Within PBE+D4, a sheet of AlN is found to have a conduction band minimum below the vacuum level of 2.22 eV.
Cu incorporated on the Ir sublattice (Cu_Ir) in Co₃IrSi₄ (R3, #146) (sublattice concentration 1/4) was studied in DFT-r2SCAN, where its lattice parameter a equals 6.315 Å, its c lattice constant equals 7.794 Å, its mean distance between the dopant and its 13 nearest neighbours equals 2.553 Å and its per-atom volume change ΔV/V0 equals -0.766 %.
Within DFT-PBE, C incorporated on the N sublattice (C_N) (next to 5 Mo and 1 W) in Mo₃WN₄ (Fmm2, #42) (sublattice concentration 1/12) (remark: doubtful: it includes the strain energy of another functional's geometry) is found to have a substitution energy of 0.09 eV.
A neutral vacant Ti site (Va_Ti) (site 1 of 2) in Ti₃Zr₂N₅ (R-3m, #166) (40-atom simulation cell) was studied in DFT-PBEsol, where its average DOS within approximately ±0.4 eV of the Fermi level equals 0.347 states/eV per atom.